DFT results

TM run on Mo6Ni7 (space group R-3m) finished: calculated E_g = 0.0 eV